First-principles data

two-atom system of uncharged Ag and In in free space, indium projectile, silver target at rest, energies in the laboratory system, classical scattering by the repulsive branch of the lowest state identified by scalar-relativistic r2SCAN (remark: not checked against measurements) → nuclear stopping cross section at 206 eV 555 eV Å², nuclear stopping cross section at 619 eV 1080 eV Å², nuclear stopping cross section at 2064 eV 2000 eV Å², nuclear stopping cross section at 6193 eV 3290 eV Å²
two-atom system of uncharged He and Mo in free space, molybdenum projectile, helium target at rest, energies in the laboratory system, classical scattering by the repulsive branch of the lowest state identified by scalar-relativistic r2SCAN (remark: not checked against measurements) → nuclear stopping cross section at 2497 eV 310 eV Å², nuclear stopping cross section at 7492 eV 468 eV Å², nuclear stopping cross section at 24972 eV 624 eV Å², nuclear stopping cross section at 74916 eV 648 eV Å²
two-atom system of uncharged H and Ag in free space, hydrogen projectile, silver target at rest, energies in the laboratory system, classical scattering by the repulsive branch of the lowest state identified by scalar-relativistic r2SCAN (remark: not checked against measurements) → nuclear stopping cross section at 101 eV 1.90 eV Å², nuclear stopping cross section at 303 eV 2.85 eV Å², nuclear stopping cross section at 1009 eV 3.48 eV Å², nuclear stopping cross section at 3028 eV 3.33 eV Å²
two-atom system of uncharged V and La in free space, lanthanum projectile, vanadium target at rest, energies in the laboratory system, classical scattering by the repulsive branch of the lowest state identified by scalar-relativistic r2SCAN (remark: not checked against measurements) → nuclear stopping cross section at 373 eV 630 eV Å², nuclear stopping cross section at 1118 eV 1200 eV Å², nuclear stopping cross section at 3727 eV 2150 eV Å², nuclear stopping cross section at 11180 eV 3390 eV Å²
two-atom system of uncharged S and Cu in free space, copper projectile, sulfur target at rest, energies in the laboratory system, classical scattering by the repulsive branch of the lowest state identified by scalar-relativistic r2SCAN (remark: not checked against measurements) → nuclear stopping cross section at 298 eV 387 eV Å², nuclear stopping cross section at 895 eV 706 eV Å², nuclear stopping cross section at 2982 eV 1250 eV Å², nuclear stopping cross section at 8946 eV 1760 eV Å²
an isolated pair of neutral He and Ag atoms, lowest electronic state found, classical scattering by the repulsive part of the potential, Ag striking He at rest, by laboratory energy by scalar-relativistic r2SCAN (remark: not checked against measurements) → nuclear stopping cross section at 2795 eV 303 eV Å², nuclear stopping cross section at 8385 eV 465 eV Å², nuclear stopping cross section at 27950 eV 657 eV Å², nuclear stopping cross section at 83849 eV 717 eV Å²
two-atom system of uncharged Cl and Sc in free space, scandium projectile, chlorine target at rest, energies in the laboratory system, classical scattering by the repulsive branch of the lowest state identified by scalar-relativistic r2SCAN (remark: not checked against measurements) → nuclear stopping cross section at 227 eV 378 eV Å², nuclear stopping cross section at 680 eV 660 eV Å², nuclear stopping cross section at 2268 eV 1020 eV Å², nuclear stopping cross section at 6804 eV 1340 eV Å²
an isolated pair of neutral Na and P atoms, lowest electronic state found, classical scattering by the repulsive part of the potential, Na striking P at rest, by laboratory energy by scalar-relativistic r2SCAN (remark: not checked against measurements) → nuclear stopping cross section at 174 eV 204 eV Å², nuclear stopping cross section at 523 eV 343 eV Å², nuclear stopping cross section at 1742 eV 505 eV Å², nuclear stopping cross section at 5227 eV 598 eV Å²
two-atom system of uncharged P and In in free space, phosphorus projectile, indium target at rest, energies in the laboratory system, classical scattering by the repulsive branch of the lowest state identified by scalar-relativistic r2SCAN (remark: not checked against measurements) → nuclear stopping cross section at 127 eV 164 eV Å², nuclear stopping cross section at 381 eV 302 eV Å², nuclear stopping cross section at 1270 eV 532 eV Å², nuclear stopping cross section at 3809 eV 765 eV Å²
two-atom system of uncharged Sn and Hf in free space, tin projectile, hafnium target at rest, energies in the laboratory system, classical scattering by the repulsive branch of the lowest state identified by scalar-relativistic r2SCAN (remark: not checked against measurements) → nuclear stopping cross section at 167 eV 442 eV Å², nuclear stopping cross section at 500 eV 849 eV Å², nuclear stopping cross section at 1665 eV 1620 eV Å², nuclear stopping cross section at 4995 eV 2740 eV Å²
two-atom system of uncharged Fe and Ba in free space, iron projectile, barium target at rest, energies in the laboratory system, classical scattering by the repulsive branch of the lowest state identified by scalar-relativistic r2SCAN (remark: not checked against measurements) → nuclear stopping cross section at 141 eV 240 eV Å², nuclear stopping cross section at 422 eV 468 eV Å², nuclear stopping cross section at 1407 eV 877 eV Å², nuclear stopping cross section at 4220 eV 1390 eV Å²
two-atom system of uncharged Li and Fe in free space, lithium projectile, iron target at rest, energies in the laboratory system, classical scattering by the repulsive branch of the lowest state identified by scalar-relativistic r2SCAN (remark: not checked against measurements) → nuclear stopping cross section at 112 eV 32.1 eV Å², nuclear stopping cross section at 337 eV 48.4 eV Å², nuclear stopping cross section at 1124 eV 65.9 eV Å², nuclear stopping cross section at 3373 eV 74.8 eV Å²
two-atom system of uncharged B and Sb in free space, antimony projectile, boron target at rest, energies in the laboratory system, classical scattering by the repulsive branch of the lowest state identified by scalar-relativistic r2SCAN (remark: not checked against measurements) → nuclear stopping cross section at 1226 eV 489 eV Å², nuclear stopping cross section at 3679 eV 820 eV Å², nuclear stopping cross section at 12264 eV 1280 eV Å², nuclear stopping cross section at 36791 eV 1620 eV Å²
an isolated pair of neutral B and Au atoms, lowest electronic state found, classical scattering by the repulsive part of the potential, B striking Au at rest, by laboratory energy by scalar-relativistic r2SCAN (remark: not checked against measurements) → nuclear stopping cross section at 105 eV 27.0 eV Å², nuclear stopping cross section at 316 eV 48.8 eV Å², nuclear stopping cross section at 1055 eV 78.7 eV Å², nuclear stopping cross section at 3165 eV 107 eV Å²
an isolated pair of neutral Ti and Tc atoms, lowest electronic state found, classical scattering by the repulsive part of the potential, Tc striking Ti at rest, by laboratory energy by scalar-relativistic r2SCAN (remark: not checked against measurements) → nuclear stopping cross section at 305 eV 477 eV Å², nuclear stopping cross section at 914 eV 943 eV Å², nuclear stopping cross section at 3045 eV 1790 eV Å², nuclear stopping cross section at 9136 eV 2720 eV Å²
two-atom system of uncharged Li and Os in free space, osmium projectile, lithium target at rest, energies in the laboratory system, classical scattering by the repulsive branch of the lowest state identified by scalar-relativistic r2SCAN (remark: not checked against measurements) → nuclear stopping cross section at 2841 eV 398 eV Å², nuclear stopping cross section at 8523 eV 660 eV Å², nuclear stopping cross section at 28411 eV 1010 eV Å², nuclear stopping cross section at 85232 eV 1290 eV Å²
an isolated pair of neutral Zn and In atoms, lowest electronic state found, classical scattering by the repulsive part of the potential, In striking Zn at rest, by laboratory energy by scalar-relativistic r2SCAN (remark: not checked against measurements) → nuclear stopping cross section at 276 eV 564 eV Å², nuclear stopping cross section at 827 eV 1090 eV Å², nuclear stopping cross section at 2756 eV 1960 eV Å², nuclear stopping cross section at 8268 eV 3120 eV Å²
two-atom system of uncharged Al and Se in free space, selenium projectile, aluminum target at rest, energies in the laboratory system, classical scattering by the repulsive branch of the lowest state identified by scalar-relativistic r2SCAN (remark: not checked against measurements; the basis may hold a barely bound electron too tightly) → nuclear stopping cross section at 3927 eV 1420 eV Å², nuclear stopping cross section at 11781 eV 1950 eV Å²
two-atom system of uncharged Cs and Ir in free space, iridium projectile, cesium target at rest, energies in the laboratory system, classical scattering by the repulsive branch of the lowest state identified by scalar-relativistic r2SCAN (remark: not checked against measurements) → nuclear stopping cross section at 245 eV 668 eV Å², nuclear stopping cross section at 734 eV 1350 eV Å², nuclear stopping cross section at 2446 eV 2650 eV Å², nuclear stopping cross section at 7339 eV 4480 eV Å²
an isolated pair of neutral Xe and Lu atoms, lowest electronic state found, classical scattering by the repulsive part of the potential, Lu striking Xe at rest, by laboratory energy by scalar-relativistic r2SCAN (remark: not checked against measurements) → nuclear stopping cross section at 233 eV 683 eV Å², nuclear stopping cross section at 700 eV 1280 eV Å², nuclear stopping cross section at 2333 eV 2380 eV Å², nuclear stopping cross section at 6998 eV 4010 eV Å²
two-atom system of uncharged O and Cs in free space, oxygen projectile, cesium target at rest, energies in the laboratory system, classical scattering by the repulsive branch of the lowest state identified by scalar-relativistic r2SCAN (remark: not checked against measurements) → nuclear stopping cross section at 112 eV 68.0 eV Å², nuclear stopping cross section at 336 eV 125 eV Å², nuclear stopping cross section at 1120 eV 201 eV Å², nuclear stopping cross section at 3361 eV 276 eV Å²
two-atom system of uncharged Re and Pb in free space, lead projectile, rhenium target at rest, energies in the laboratory system, classical scattering by the repulsive branch of the lowest state identified by scalar-relativistic r2SCAN (remark: not checked against measurements) → nuclear stopping cross section at 211 eV 636 eV Å², nuclear stopping cross section at 634 eV 1250 eV Å², nuclear stopping cross section at 2113 eV 2440 eV Å², nuclear stopping cross section at 6338 eV 4270 eV Å²
two-atom system of uncharged Hf and Ir in free space, iridium projectile, hafnium target at rest, energies in the laboratory system, classical scattering by the repulsive branch of the lowest state identified by scalar-relativistic r2SCAN (remark: not checked against measurements) → nuclear stopping cross section at 208 eV 519 eV Å², nuclear stopping cross section at 623 eV 1080 eV Å², nuclear stopping cross section at 2077 eV 2210 eV Å², nuclear stopping cross section at 6231 eV 3950 eV Å²
an isolated pair of neutral Co and Ag atoms, lowest electronic state found, classical scattering by the repulsive part of the potential, Co striking Ag at rest, by laboratory energy by scalar-relativistic r2SCAN (remark: not checked against measurements) → nuclear stopping cross section at 155 eV 290 eV Å², nuclear stopping cross section at 464 eV 541 eV Å², nuclear stopping cross section at 1546 eV 992 eV Å², nuclear stopping cross section at 4639 eV 1620 eV Å²